First-principles data

We ran PBEsol on rescaled r2SCAN geometries on a single B atom inserted into amorphous W₂N (single amorphous cell, rate-limiting saddle of the minimum-barrier percolation path, nearby W at 1.99, 2.09, 2.16 and 2.21 Å, without ZPE correction) (remark: not checked against measurements; the glass itself settled at a site, which makes this unsure; a most stable site has a host atom moved to another place, and a lower one may have been missed; for H in metallic glasses such barriers are mostly above the measured ones; a learned potential made the glass) and found that its diffusivity activation energy (Ea) is 3.36 eV.
When an extra C atom in amorphous Ta36Si14N50 (mean over cells, without zero-point energy) is calculated with r2SCAN (remark: not checked against measurements; a cell of the glass isn't fully settled; the settled glass's own saddles weren't calculated, which makes the barrier unsure; a most stable site has a host atom moved to another place, and a lower one may have been missed; for H in metallic glasses such barriers are mostly above the measured ones; a learned potential made the glass), the diffusivity activation energy (Ea) is 3.26 eV.
When a single C atom inserted into amorphous Ti₃₅Si₂₂N₄₃ (one simulation cell, top saddle of the lowest-energy percolating diffusion path, with Si at 1.77 Å, Ti at 1.94 Å and Ti at 1.98 Å, ZPE neglected) is calculated with PBEsol on rescaled r2SCAN geometries (remark: not checked against measurements; a most stable site has a host atom moved to another place, and a lower one may have been missed; for H in metallic glasses such barriers are mostly above the measured ones; a learned potential made the glass), the diffusivity activation energy (Ea) is 3.29 eV.
When a single F atom inserted into amorphous Ti₄₇N₃₃O₂₀ (single-cell value without ZPE, topmost saddle of the optimal percolation path, neighbors Ti (1.94 Å), Ti (1.97 Å), Ti (2.01 Å)) is calculated with RPBE on rescaled r2SCAN geometries (remark: not checked against measurements; the glass itself settled at a site, which makes this unsure; the glass itself settled at a saddle, which makes this unsure; a most stable site has a host atom moved to another place, and a lower one may have been missed; for H in metallic glasses such barriers are mostly above the measured ones; a learned potential made the glass), the diffusivity activation energy (Ea) is 2.83 eV.
We ran RPBE on rescaled r2SCAN geometries on an extra C atom in amorphous Ti42C17N41 (in one cell, at the highest saddle of the easiest endless path, with nearby atoms N 1.37, Ti 2.12, Ti 2.16, Ti 2.68 Å away, without zero-point energy) (remark: not checked against measurements; a most stable site has a host atom moved to another place, and a lower one may have been missed; one hop may have a higher saddle; an unconverged hop may be higher; exchange with the host's own atoms wasn't searched, and may be easier; for H in metallic glasses such barriers are mostly above the measured ones; a learned potential made the glass) and found that its diffusivity activation energy (Ea) is 2.42 eV.
When a single S atom inserted into amorphous TiN (in one cell, at the highest saddle of the easiest endless path, with nearby atoms N 1.66, Ti 2.29, Ti 2.35, Ti 2.47, Ti 2.82 Å away, without zero-point energy) is calculated with RPBE on rescaled r2SCAN geometries (remark: not checked against measurements; a site's energy may be too low, if the glass itself settled; a most stable site has a host atom moved to another place, and a lower one may have been missed; one hop may have a higher saddle; for H in metallic glasses such barriers are mostly above the measured ones; a learned potential made the glass), the diffusivity activation energy (Ea) is 4.88 eV.